First-principles data

- monoclinic ZrO₂(1̄11), hydroxylated (4.5 bridging OH per nm²), reaction O-H* + MoO2Cl2 → O-MoO2Cl* + HCl at a full inhibitor layer of ethanol (bound by EtOH + OH* → C2H5O* + H2O; 4.5 per nm²), less one molecule per cell,, cell footprint 1.33 nm², gas pressure set to 10 Pa: transition-state theory on ωB97M-V//r²SCAN+rVV10 (remark: not checked against measurements; a higher saddle may lie on the way; an unconfirmed saddle; with estimated vibrations) E_a(from adsorbed state, 400 °C) in the Arrhenius rate law 0.42 eV, decadic logarithm of the rate coefficient in s⁻¹ for reaction out of the adsorbed state at 400 °C 10.1, lg of the reactive collision probability at the surface at 400 °C 0.0
- amorphous Al₂O₃ with 7.2 OH per 100 Å² of surface, reaction O-H* + SiCl4 → O-SiCl3* + HCl, cell footprint 1.11 nm², gas pressure set to 10 Pa: transition-state theory on rev-vdW-DF2//r²SCAN+rVV10 (remark: this method missed its lab check on sticking probabilities; a higher saddle may lie on the way; includes a surface proton's move; one patch of a glass that a learned potential made; other bonds change too; the slab has a lower form) E_a(from adsorbed state, 250 °C) in the Arrhenius rate law 0.14 eV, decadic logarithm of the rate coefficient in s⁻¹ for reaction out of the adsorbed state at 250 °C 11.2
- model SiOCH: methylated a-SiO₂, 2.8 Si-CH₃ nm⁻², 1.4 OH nm⁻², reaction O-H* + Mo(MeCp)(CO)2(NO) → O-Mo(CO)2(NO)* + MeCpH (Mo(MeCp)(CO)2(NO) = dicarbonyl(methylcyclopentadienyl)(nitrosyl)molybdenum), cell footprint 1.45 nm², gas pressure set to 10 Pa: transition-state theory on rev-vdW-DF2//r²SCAN+rVV10 (remark: this method missed its lab check on sticking probabilities; one patch of a glass that a learned potential made; the slab may have a lower form) E_a(from adsorbed state, 250 °C) in the Arrhenius rate law 1.21 eV, decadic logarithm of the rate coefficient in s⁻¹ for reaction out of the adsorbed state at 250 °C 0.9, log10 k_r (reverse reaction, k_r in s⁻¹) at 250 °C 8.8, lg of the reactive collision probability at the surface at 250 °C -11.8
- NH₂/NH-terminated amorphous Si₃N₄ (4.3 NH₂/nm², 4.3 NH/nm²), reaction [C5H7O2]* + Mo(cht)(CO)3 → [C5H7O2]Mo(cht)(CO)2* + CO (Mo(cht)(CO)3 = tricarbonyl(cycloheptatriene)molybdenum) at a full inhibitor layer of acetylacetone (enol) (bound by Hacac + NH2* → C5H7O2* + NH3; 3.4 per nm²), cell footprint 1.16 nm², gas pressure set to 10 Pa: transition-state theory on rev-vdW-DF2//r²SCAN+rVV10 (remark: not checked against measurements; an unconfirmed saddle; its edge-sharing tetrahedra may be unusually reactive; one patch of a glass that a learned potential made; the slab has a lower form; with estimated vibrations) E_a(from adsorbed state, 250 °C) in the Arrhenius rate law 1.34 eV, decadic logarithm of the rate coefficient in s⁻¹ for reaction out of the adsorbed state at 250 °C 0.4, log10 k_r (reverse reaction, k_r in s⁻¹) at 250 °C 9.6, lg of the reactive collision probability at the surface at 250 °C -13.1
- bare C54-TiSi2(001), reaction [C4H9S]* + HfCl4 → Cl* + [C4H9S]HfCl3 at a full inhibitor layer of butanethiol (bound by BuSH → C4H9S* + H*; 5.1 per nm²), less one molecule per cell,, 1.57 nm² cell, gas at 10 Pa: transition-state theory on rev-vdW-DF2//r²SCAN+rVV10 (remark: not checked against measurements; from a constrained structure, not a true saddle; the products lie above the transition state; the slab has a lower form; the top may be a constrained point on the way into the layer; with estimated vibrations) E_a(from adsorbed state, 250 °C) in the Arrhenius rate law 0.51 eV, decadic logarithm of the rate coefficient in s⁻¹ for reaction out of the adsorbed state at 250 °C 7.2, lg of the reactive collision probability at the surface at 250 °C -10.0
- bare (111) face of platinum, reaction Ru(dmbd)(CO)3 → Ru(dmbd)(CO)2* + CO* (Ru(dmbd)(CO)3 = tricarbonyl(2,3-dimethylbutadiene)ruthenium), cell footprint 1.07 nm², gas pressure set to 10 Pa: transition-state theory on optB88-vdW//r²SCAN+rVV10 (remark: r2SCAN+rVV10 missed its lab check on sticking probabilities; its electronic state is in doubt; the adsorbed molecule has a nearly broken bond) E_a(from adsorbed state, 250 °C) in the Arrhenius rate law 0.17 eV, decadic logarithm of the rate coefficient in s⁻¹ for reaction out of the adsorbed state at 250 °C 11.3
- bare TiN(100), reaction MoOCl4 → MoOCl3* + Cl*, 1.16 nm² cell, gas at 10 Pa: transition-state theory on r²SCAN+rVV10 (remark: this method missed its lab check on sticking probabilities; other bonds change too; the adsorbed molecule has a nearly broken bond) E_a(from adsorbed state, 250 °C) in the Arrhenius rate law 0.66 eV, log10 of the pre-exponential factor for the reaction from the adsorbed state in s⁻¹ at 250 °C 12.6, decadic logarithm of the rate coefficient in s⁻¹ for reaction out of the adsorbed state at 250 °C 6.2, log10(r_fwd / s⁻¹) per site at 250 °C, reverse reaction neglected 4.2
- bare (110) face of tungsten, reaction Hf(NMe2)4 → C8H23HfN4* + H* (by C-H scission; Hf(NMe2)4 = tetrakis(dimethylamido)hafnium) at a full inhibitor layer of ethanol (bound by EtOH → C2H5O* + ½ H2; 6.7 per nm²), less one molecule per cell,, cell footprint 1.48 nm², gas pressure set to 10 Pa: transition-state theory on r²SCAN+rVV10 (remark: not checked against measurements; the reference layer relaxed to a lower form; with estimated vibrations) E_a(from adsorbed state, 250 °C) in the Arrhenius rate law 1.16 eV, log10 of the pre-exponential factor for the reaction from the adsorbed state in s⁻¹ at 250 °C 8.5, decadic logarithm of the rate coefficient in s⁻¹ for reaction out of the adsorbed state at 250 °C -2.7, log10 k_r (reverse reaction, k_r in s⁻¹) at 250 °C 11.1, lg of the reactive collision probability at the surface at 250 °C -16.0
- amorphous HfO₂ with 6.7 OH per 100 Å² of surface, reaction O-H* + Hf(MeCp)2Me(OMe) → O-Hf(MeCp)2Me* + MeOH (Hf(MeCp)2Me(OMe) = methoxo(methyl)bis(methylcyclopentadienyl)hafnium) at a full inhibitor layer of acetic acid (bound by AcOH + OH* → C2H3O2* + H2O; 6.7 per nm²), less one molecule per cell,, cell footprint 1.19 nm², gas pressure set to 10 Pa: transition-state theory on ωB97M-V//r²SCAN+rVV10 (remark: not checked against measurements; a surface atom is drawn up, over an unknown barrier; an unconfirmed saddle; one patch of a glass that a learned potential made; with estimated vibrations) E_a(from adsorbed state, 250 °C) in the Arrhenius rate law 1.30 eV, decadic logarithm of the rate coefficient in s⁻¹ for reaction out of the adsorbed state at 250 °C -1.8, log10 k_r (reverse reaction, k_r in s⁻¹) at 250 °C 6.9, lg of the reactive collision probability at the surface at 250 °C -13.2
- amorphous TiO2 with 4.1 OH per nm², reaction O-H* + TiCl4 → O-TiCl3* + HCl at a full inhibitor layer of butanethiol (bound by BuSH + OH* → C4H9S* + H2O; 2.7 per nm²), 1.46 nm² cell, gas at 10 Pa: transition-state theory on HSE06-D3(BJ)//r²SCAN+rVV10 (remark: not checked against measurements; an unconfirmed saddle; one patch of a glass that a learned potential made; with estimated vibrations) E_a(from adsorbed state, 250 °C) in the Arrhenius rate law 0.94 eV, decadic logarithm of the rate coefficient in s⁻¹ for reaction out of the adsorbed state at 250 °C 4.0, log10 k_r (reverse reaction, k_r in s⁻¹) at 250 °C 12.8, lg of the reactive collision probability at the surface at 250 °C 0.0
- bare (111) face of copper, reaction HfCp(NMe2)3 → C11H22HfN3* + H* (by C-H scission; HfCp(NMe2)3 = (cyclopentadienyl)tris(dimethylamido)hafnium) at a full inhibitor layer of pivalic acid (bound by tBuCOOH → C5H9O2* + ½ H2; 3.4 per nm²), less one molecule per cell,, cell footprint 1.48 nm², gas pressure set to 10 Pa: transition-state theory on r²SCAN+rVV10 (remark: not checked against measurements; an unconfirmed saddle; the inhibitors move aside, over an unknown barrier; with estimated vibrations) E_a(from adsorbed state, 250 °C) in the Arrhenius rate law 1.29 eV, log10 of the pre-exponential factor for the reaction from the adsorbed state in s⁻¹ at 250 °C 12.7, decadic logarithm of the rate coefficient in s⁻¹ for reaction out of the adsorbed state at 250 °C 0.3, log10 k_r (reverse reaction, k_r in s⁻¹) at 250 °C 3.3, lg of the reactive collision probability at the surface at 250 °C -7.1
- bare (0001) face of ruthenium, reaction HfCp(OMe)3 → C8H13HfO3* + H* (by C-H scission; HfCp(OMe)3 = (cyclopentadienyl)trimethoxohafnium), cell footprint 1.01 nm², gas pressure set to 10 Pa: transition-state theory on optB88-vdW//r²SCAN+rVV10 (remark: r2SCAN+rVV10 missed its lab check on sticking probabilities; crowded by its periodic images) E_a(from adsorbed state, 250 °C) in the Arrhenius rate law 0.49 eV, decadic logarithm of the rate coefficient in s⁻¹ for reaction out of the adsorbed state at 250 °C 8.2, log10 k_r (reverse reaction, k_r in s⁻¹) at 250 °C 8.1, lg of the reactive collision probability at the surface at 250 °C 0.0
- amorphous Ta₂O₅ with 4.7 OH per 100 Å² of surface, reaction O-H* + HfCl4 → O-HfCl3* + HCl at a full inhibitor layer of ethanol (bound by EtOH + OH* → C2H5O* + H2O; 4.7 per nm²), less one molecule per cell,, cell footprint 1.27 nm², gas pressure set to 10 Pa: transition-state theory on r²SCAN+rVV10 (remark: not checked against measurements; one patch of a glass that a learned potential made; the slab has a lower form; with estimated vibrations) E_a(from adsorbed state, 250 °C) in the Arrhenius rate law 0.30 eV, log10 of the pre-exponential factor for the reaction from the adsorbed state in s⁻¹ at 250 °C 13.1, decadic logarithm of the rate coefficient in s⁻¹ for reaction out of the adsorbed state at 250 °C 10.3, log10 k_r (reverse reaction, k_r in s⁻¹) at 250 °C 8.3, lg of the reactive collision probability at the surface at 250 °C 0.0
- Cu native-oxide surrogate, Cu₂O(100) with 5.6 bridging OH per square nanometer, reaction O-H* + HfCp2Cl2 → O-Hf(C5H5)2Cl* + HCl (HfCp2Cl2 = dichlorobis(cyclopentadienyl)hafnium), cell footprint 1.43 nm², gas pressure set to 10 Pa: transition-state theory on optB88-vdW//r²SCAN+rVV10 (remark: r2SCAN+rVV10 missed its lab check on sticking probabilities) E_a(from adsorbed state, 250 °C) in the Arrhenius rate law 0.49 eV, decadic logarithm of the rate coefficient in s⁻¹ for reaction out of the adsorbed state at 250 °C 8.1, log10 k_r (reverse reaction, k_r in s⁻¹) at 250 °C 10.8, lg of the reactive collision probability at the surface at 250 °C -0.3
- AlN(0001) with 3/4 ML NH₂ and 1/4 ML NH₃ on the top-layer Al atoms, reaction N-H* + RuCp2 → N-Ru(C5H5)* + CpH (RuCp2 = bis(cyclopentadienyl)ruthenium), cell footprint 1.00 nm², gas pressure set to 10 Pa: transition-state theory on rev-vdW-DF2//r²SCAN+rVV10 (remark: this method missed its lab check on sticking probabilities; the polar slab has an unscreened field) E_a(from adsorbed state, 250 °C) in the Arrhenius rate law 3.39 eV, decadic logarithm of the rate coefficient in s⁻¹ for reaction out of the adsorbed state at 250 °C -19.8, log10 k_r (reverse reaction, k_r in s⁻¹) at 250 °C 12.8, lg of the reactive collision probability at the surface at 250 °C -32.6
- bare Co(0001), reaction Ru(EtCp)2 → C14H17Ru* + H* (by C-H scission; Ru(EtCp)2 = bis(ethylcyclopentadienyl)ruthenium) at a full inhibitor layer of 3-hexyne (bound by hexyne → C6H9* + ½ H2; 3.4 per nm²), less one molecule per cell,, 1.47 nm² cell, gas at 10 Pa: transition-state theory on rev-vdW-DF2//r²SCAN+rVV10 (remark: not checked against measurements; with estimated vibrations) E_a(from adsorbed state, 250 °C) in the Arrhenius rate law 0.84 eV, decadic logarithm of the rate coefficient in s⁻¹ for reaction out of the adsorbed state at 250 °C 5.0, log10 k_r (reverse reaction, k_r in s⁻¹) at 250 °C 7.8, lg of the reactive collision probability at the surface at 250 °C -7.4